PBEsol run on RbCs2I3(110) surface (I4/mmm, No. 139), 7.5 Å thick film finished: γ_surf = 0.08 J/m²